Calculated properties

- ZrPt6Cd in P4/mmm: r²SCAN Fermi-level DOS projected onto Zr 4d orbitals (per eV per Zr atom) 0.21, Fermi-level DOS projected onto Pt 5d orbitals (per eV per Pt atom) 0.82, Fermi-level DOS projected onto Cd 4d orbitals (per eV per Cd atom) 0.014
- Ni4GaAl3 in P4/mmm: r²SCAN absorption cross section per unit volume of a small sphere in water from 400 to 700 nm 20 μm²/μm³, absorption cross section per unit volume of a small sphere in water from 700 to 1350 nm 10 μm²/μm³
- hexagonal Mg2PdGa3 in P63/mmc: r²SCAN C11 133 GPa, C12 71.5 GPa, C13 53.7 GPa, C33 175 GPa, C44 35.9 GPa
- cubic Sr2LuUO6 in Fm-3m: HSE computed minimum direct band gap 3.75 eV
- Sr2NbN3 in C2/c: r²SCAN energy separation between the two highest valence bands 0.62 eV
- monoclinic Sc4Co2Sn5 in P2/m: r²SCAN C11 142 GPa, C12 40.8 GPa, C13 50.1 GPa, C22 125 GPa, C23 52.0 GPa, C33 151 GPa
- cubic La2AuZn in Fm-3m: r²SCAN electron occupation of the 5d subshell per lanthanum atom 2.4, occupied La 5d band centre relative to E_F -2.06 eV, electron occupation of the 4f subshell per lanthanum atom 0.2, occupied La 4f band centre relative to E_F -1.47 eV, electron occupation of the 5d subshell per gold atom 9.5, occupied Au 5d band centre relative to E_F -4.84 eV
- LiAgCaCl4 in Imma: r²SCAN electron occupation of the 4d subshell per silver atom 9.9, mean energy of the filled silver 4d states measured from the valence band edge -1.35 eV, electron occupation of the 3p subshell per chlorine atom 5.7, mean energy of the filled chlorine 3p states measured from the valence band edge -2.24 eV